Simulation summary

N dangling bond (backed by two Si) with added CH3 near the interface of nitrided SiO2 on Si(001), 2.0 angstroms inside the SiO2 (amorphous) from interface 2 by HSE06 (remark: one site in one model; the site was built around H, so may be tight; a lower structure may be missing; not checked against measurements) → passivation reaction energy (negative if exothermic) exchanging atoms with graphite and H2 molecules (Fermi level at mid-gap of Si) -0.74 eV, passivation reaction energy (negative if exothermic) from CH4, releasing 1/2 H2 (Fermi level at mid-gap of Si) 0.63 eV